Computed values

With HSE06, on the structure from r²SCAN, of the electrons alone, at long wavelengths, we obtain for LiNbSiO₅ (Pnma) a refractive index in HSE06 of 1.841 and a birefringence in HSE06 of 0.106. Calculations on BaAg₂SiTe₄ (I4̄2m) with r²SCAN+rVV10 yield a computed band gap of 0.23 eV. With r²SCAN, we obtain for Mg₂SnBi₄ (R3m) a volume of 31.7 Å³ per atom. With r²SCAN, for the best-conducting or the mean polarisation, we obtain for CuS (F4̄3m) an energy of the lowest plasmon for the best-conducting or the mean polarisation of 2.50 eV. With r²SCAN+DMFT at 600 K with a fixed double counting, we obtain for Ta₅Fe₆GeSb₄ (R3m) a resistivity's change with a tenth of the assumed scattering rate of 3 % and a paramagnet's electronic thermal conductivity at 600 K by DMFT of 0.2 W/(m K). With r²SCAN, we obtain for the (001) face of Y₅Si₂B₈ (P4/mbm) a surface energy of 1.38 J/m². Calculations on Ag₃Ru₄Te₈SeCl (Pm) with r²SCAN yield an energy of formation of -0.30 eV per atom. Calculations on Cs₃KHf₂O₆ (P2₁/m) with r²SCAN yield a volume of 20.7 Å³ per atom. Calculations on the (112) face of ZnBeTe₂ (P4̄m2) with r²SCAN+rVV10 yield a surface energy of 0.49 J/m². With r²SCAN, we obtain for ThCr2Si2-type RbCo₂Se₂ (I4/mmm) an energy of formation of -0.60 eV per atom. Calculations on MoSi2N4 (P63/mmc) with r²SCAN+rVV10 yield a shear modulus of 99 GPa and a Young's modulus of 240 GPa. With r²SCAN, we obtain for Ba3Ga2Ge4 (Cmcm) a net moment of 0.00 μB per atom. Calculations on Ag₃HgPO₄ (P2) with HSEsol yield an energy of formation of -1.04 eV per atom. With r²SCAN, we obtain for A15 Mo a computed band gap of 0.00 eV. In the lab, Mo (Im-3m) shows a band gap of 0 eV (a metal, no gap). With r²SCAN+U, we obtain for La₅W₂O₁₂ (C2/m) a bulk modulus of 150 GPa. With r²SCAN+rVV10, we obtain for the (0001) face of LiAu₂ (R3̄m) a work function of 4.31 eV.